Computed values

compound & symmetry & case & method & ionization potential [eV] \\
\hline
HgZn2O3 & Fdd2 & (010) surface, 10.2 Å film & r2SCAN+SOC & 5.8 \\
ordered CdS0.2Te0.8 & Cm & (010) surface, 6.8-Å-thick slab & HSE06 & 5.8 \\
CdGaSbSe & R3m & (11-20) surface, 15.1 Å film & HISS+SOC & 5.4 \\
KZrF5 & Immm & (001) surface, 13.7 Å film & HSE06 & 10.9 \\